DFT results

r2SCAN+rVV10 predicts that Na3Pb2TaSe6 [C2/m] has a formation energy of -0.99 eV/atom.